Formula, Space group, Method, Result
ClINi, I4/m, constrained RPA (on PBEsol's bands without spin), "cRPA Hubbard U for the frontier d bands 1.7 eV; intra-atomic exchange parameter J_cRPA for the frontier d states 0.29 eV; U/W (cRPA, frontier d bands) 1.44; interionic electron-transfer cost normalised to the hopping-induced spread of the orbitals 1.57"
CuN2O6, C2/c, constrained RPA (on PBEsol's bands without spin), "cRPA Hubbard U for the frontier d bands 4.1 eV; U/W (cRPA, frontier d bands) 3.08; interionic electron-transfer cost normalised to the hopping-induced spread of the orbitals 3.22"